{"formula": "Al3Sc", "sg": "Pm-3m, No. 221", "case": "γ-line for a rigid shift of 1/2[1-10] on the (111) plane, interlayer gap 2.43 Å at the cut, pre-stretched by 3% along the slip-plane normal, stress held constant and its work counted", "xc": "RPBE on r²SCAN geometries", "remark": "not checked against measurements", "γ_us (normal and lateral relaxation) [mJ/m²]": 464}
{"formula": "Mo", "sg": "Im-3m, No. 229", "case": "glide by [001] on the (110) slip plane", "xc": "r2SCAN meta-GGA", "remark": "not checked against measurements", "γ_us (normal relaxation only) [mJ/m²]": 2667, "normalized displacement at the GSFE curve maximum, with atoms relaxed only normal to the fault plane": 0.5, "peak restoring shear stress from the GSFE curve, normal-only relaxation [GPa]": 26.78}
{"formula": "AlN", "sg": "P63mc, No. 186", "case": "γ-line for a rigid shift of 1/3[1-100] on the (0001) plane, glide set, 3% tensile strain normal to the slip plane, including the work done against the constant normal stress", "xc": "PBEsol on r²SCAN geometries", "remark": "not checked against measurements", "γ_us (normal relaxation only) [mJ/m²]": 2116, "γ-surface energy at the full slip vector, atoms relaxed only perpendicular to the slip plane [mJ/m²]": 128}
{"formula": "WSi2", "sg": "I4/mmm, No. 139", "case": "glide by [100] on the (010) slip plane, interplanar spacing 1.61 Å at the slip plane", "xc": "RPBE on r²SCAN geometries", "remark": "not checked against measurements", "γ_us (normal relaxation only) [mJ/m²]": 2184}
{"formula": "MoP", "sg": "P-6m2, No. 187", "case": "γ-line for a rigid shift of 1/3[11-20] on the (0001) plane", "xc": "PBEsol on r²SCAN geometries", "remark": "not checked against measurements", "γ_us (normal and lateral relaxation) [mJ/m²]": 2241}
{"formula": "Ru", "sg": "P63/mmc, No. 194", "case": "γ-line for a rigid shift of 1/3[-1-123] on the (11-22) plane", "xc": "PBEsol on r²SCAN geometries", "remark": "not checked against measurements", "γ_us (normal relaxation only) [mJ/m²]": 2644}
{"formula": "ZrB2", "sg": "P6/mmm, No. 191", "case": "γ-line for a rigid shift of 1/3[11-20] on the (0001) plane, interplanar spacing 1.78 Å at the slip plane", "xc": "PBEsol on r²SCAN geometries", "remark": "not checked against measurements", "γ_us (normal and lateral relaxation) [mJ/m²]": 3123}
{"formula": "Ge", "sg": "Fd-3m", "case": "slip by 1/2[110] on (001), between atomic planes 1.42 Å apart", "xc": "r2SCAN meta-GGA", "remark": "not checked against measurements", "γ_us (normal relaxation only) [mJ/m²]": 2133, "normalized displacement at the GSFE curve maximum, with atoms relaxed only normal to the fault plane": 0.5, "peak restoring shear stress from the GSFE curve, normal-only relaxation [GPa]": 19.10}
{"formula": "TiSi2", "sg": "Cmcm, No. 63", "case": "glide by [10-1] on the (010) slip plane, interlayer distance across the slip plane: 1.58 Å, short axis a, intermediate axis c, long axis b", "xc": "PBEsol on r²SCAN geometries", "remark": "not checked against measurements", "γ_us (normal and lateral relaxation) [mJ/m²]": 1746}
{"formula": "RuAl", "sg": "Pm-3m", "case": "slip by 1/2[11-1] on (112)", "xc": "LDA on r²SCAN geometries", "remark": "not checked against measurements", "γ_us (normal relaxation only) [mJ/m²]": 1303, "γ-surface energy at the full slip vector, atoms relaxed only perpendicular to the slip plane [mJ/m²]": 1058}
{"formula": "WC", "sg": "P-6m2, No. 187", "case": "glide by [0001] on the (01-10) slip plane", "xc": "r2SCAN meta-GGA", "remark": "not checked against measurements", "γ_us (normal relaxation only) [mJ/m²]": 3077, "normalized displacement at the GSFE curve maximum, with atoms relaxed only normal to the fault plane": 0.5, "peak restoring shear stress from the GSFE curve, normal-only relaxation [GPa]": 39.07}
{"formula": "ZnS", "sg": "P63mc, No. 186", "case": "γ-line for a rigid shift of 1/3[-12-10] on the (10-10) plane, interplanar spacing 2.20 Å at the slip plane", "xc": "HSE06 on r²SCAN geometries", "remark": "not checked against measurements", "γ_us (normal relaxation only) [mJ/m²]": 890}
{"formula": "CoSi", "sg": "P213, No. 198", "case": "glide by [100] on the (001) slip plane, interplanar spacing 1.28 Å at the slip plane", "xc": "r2SCAN meta-GGA", "remark": "not checked against measurements; a lower, probably false magnetic state was set aside; this method probably overstates the magnetism", "γ_us (normal relaxation only) [mJ/m²]": 2314, "normalized displacement at the GSFE curve maximum, with atoms relaxed only normal to the fault plane": 0.33}
{"formula": "TiO2", "sg": "P42/mnm, No. 136", "case": "glide by [110] on the (001) slip plane, interplanar spacing 1.48 Å at the slip plane", "xc": "LDA on r²SCAN geometries", "remark": "not checked against measurements; a relaxation didn't converge; the crystal is soft or unstable, so it depends on the cell's height; the crystal came apart on this path, so it's no barrier to slip", "γ_us (normal relaxation only) [mJ/m²]": 3860}
{"formula": "GaP", "sg": "P63mc", "case": "slip by 1/3[2-1-10] on (0001), in the shuffle set", "xc": "r2SCAN meta-GGA", "remark": "not checked against measurements", "γ_us (normal and lateral relaxation) [mJ/m²]": 1496, "u_max/u_slip on the γ-line, relaxed both normal to the plane and sideways": 0.5}
{"formula": "Be", "sg": "P63/mmc, No. 194", "case": "γ-line for a rigid shift of 1/3[2-1-10] on the (0001) plane", "xc": "r2SCAN meta-GGA", "remark": "not checked against measurements", "γ_us (normal and lateral relaxation) [mJ/m²]": 857, "u_max/u_slip on the γ-line, relaxed both normal to the plane and sideways": 0.3}
{"formula": "Pd", "sg": "Fm-3m, No. 225", "case": "γ-line for a rigid shift of 1/6[11-2] on the (111) plane, normal strain of +3% across the plane (positive = tensile), σ_⊥ held at the resulting value and its work included", "xc": "LDA on r²SCAN geometries", "remark": "not checked against measurements", "γ_us (normal relaxation only) [mJ/m²]": 211, "γ-surface energy at the full slip vector, atoms relaxed only perpendicular to the slip plane [mJ/m²]": 147}
{"formula": "Pt", "sg": "Fm-3m", "case": "slip by 1/2[1-10] on (111)", "xc": "PBEsol on r²SCAN geometries", "remark": "not checked against measurements", "γ_us (normal and lateral relaxation) [mJ/m²]": 326}
{"formula": "PbTe", "sg": "Fm-3m, No. 225", "case": "γ-line for a rigid shift of 1/2[1-10] on the (111) plane", "xc": "HSE06 on r²SCAN geometries", "remark": "not checked against measurements; the crystal is soft or unstable, so it depends on the cell's height", "γ_us (normal and lateral relaxation) [mJ/m²]": 261}
{"formula": "InAs", "sg": "F-43m, No. 216", "case": "γ-line for a rigid shift of 1/2[1-10] on the (111) plane, shuffle-set slip, 10×10²⁰ valence-band holes per cubic centimeter", "xc": "PBEsol on r²SCAN geometries", "remark": "not checked against measurements", "γ_us (normal relaxation only) [mJ/m²]": 713}
{"formula": "TiAl", "sg": "P4/mmm", "case": "slip by 1/2[1-10] on (111), under 3% tensile strain along the plane's normal, counting the work against that constant stress", "xc": "PBEsol on r²SCAN geometries", "remark": "not checked against measurements", "γ_us (normal relaxation only) [mJ/m²]": 736}
{"formula": "GaN", "sg": "P63mc, No. 186", "case": "γ-line for a rigid shift of 1/3[-12-10] on the (10-10) plane, glide-plane interlayer distance 1.82 Å, biaxially stretched by 2% parallel to the slip plane", "xc": "PBEsol on r²SCAN geometries", "remark": "not checked against measurements", "γ_us (normal relaxation only) [mJ/m²]": 2494}
{"formula": "Hf", "sg": "P63/mmc, No. 194", "case": "γ-line for a rigid shift of 1/3[-12-10] on the (10-10) plane", "xc": "PBEsol on r²SCAN geometries", "remark": "not checked against measurements", "γ_us (normal relaxation only) [mJ/m²]": 353}
{"formula": "RuSi", "sg": "Pm-3m, No. 221", "case": "γ-line for a rigid shift of 1/2[11-1] on the (112) plane", "xc": "r2SCAN meta-GGA", "remark": "not checked against measurements; the energy rises all the way to the end", "γ_us (normal relaxation only) [mJ/m²]": 1884, "normalized displacement at the GSFE curve maximum, with atoms relaxed only normal to the fault plane": 1}